zincblende boron monophosphide(110) slab (F-43m), t_film = 9.6 Å by PBEsol → surface energy σ 2.20 J m⁻²
Hf2PbSi(100) slab (Pmn21), t_film = 4.0 Å by PBE → surface energy σ 1.04 J m⁻²